Formula & Space group & Case & Functional & Remark & Result \\
\hline
NbZnMgLaN4 & P3_1 & - & r2SCAN with independent particles and HSE06's gap, where absorption reaches 1 per μm & by direct transitions alone, 0.51 eV above the indirect gap & photon energy at which the absorption coefficient reaches 1 μm⁻¹ 3.61 eV \\
BeSi2S & R3m & - & DD-RSH-CAM & - & calculated band gap Eg 1.26 eV \\
(-1 1 1)-oriented GaCuGeSiAs2P2 surface & P1 & - & r2SCAN meta-GGA & may be polar & surface energy 1.02 J/m2 \\
CuMg2ScTe4 & I-42m & element: Cu & r2SCAN+rVV10 & - & vdW-corrected r2SCAN ω_min over optical modes at Γ and cell-doubling modes 31 1/cm \\
(01-18)-oriented Mo4Ti3C7 surface & R3m & - & r2SCAN meta-GGA & - & surface energy 2.90 J/m2 \\
Ga5Mo & I4/mcm & - & r2SCAN meta-GGA & - & bulk modulus 80 GPa \\
AuCdCuSiTe4 & I-4 & - & HSE06+D3 & - & total magnetic moment per atom 0.00 Bohr magnetons per atom \\
NbHg2SbO6 & C2 & - & HSE06 hybrid DFT & - & average volume per atom 18.1 Å3/atom \\
IrBa3N3 & P6_3/m & - & r2SCAN meta-GGA & - & calculated density 6.71 g/cm³; energy relative to competing phases 55 meV/atom; cohesive energy 4.55 eV/atom; D(EF) 0.46 per eV per atom \\
RuAs4 & C2/c & - & r2SCAN+rVV10 & - & bulk modulus 120 GPa \\
YNiAs & P63/mmc & (11-28) surface, no spin & DFT (PBEsol) & - & surface energy 1.43 J/m2 \\
ordered Mg0.375Cd0.625Se2 & R-3 & - & r2SCAN+rVV10 & - & average volume per atom 23.6 Å3/atom \\
(0 2 1)-oriented orthorhombic IrV surface & - & - & r2SCAN meta-GGA & - & surface energy 2.85 J/m2 \\
Sc3MoO6 & R-3 & - & r2SCAN+U with the gap of HSE06, with independent particles & - & Im(ñ) of the film at 248 nm 0.16; index of refraction of the film at 248 nm 2.46 \\
NaAlSn5 & P21 & - & r2SCAN+rVV10 & - & modulus of rigidity 22 GPa; Young's modulus of elasticity 56 GPa \\
Sn2Bi4Pb5Te11Se2 & P-1 & temperature: 600, bands: hse06, doping: 19 & Boltzmann transport at a constant relaxation time (r2SCAN's bands fitted to HSE06's, with spin-orbit coupling) & - & n-type Seebeck coefficient S (10¹⁹ cm⁻³, 600 K, CRTA) -318 uV/K; electron inertial (conductivity) effective mass at 600 K for n = 10¹⁹ cm⁻³ 0.29 m₀; Nv*K* (n-type, 10¹⁹ cm⁻³, 600 K) 4.9; doping-optimized n-type power factor at 600 K for a 10 fs scattering time 29.7 μW/(cm K²); n-type PF_max (best axis, 600 K, τ = 10 fs) 34.1 μW/(cm K²); peak σS² along the most favorable axis relative to σS² along the least favorable axis at equal n-type doping (600 K) 1.6 \\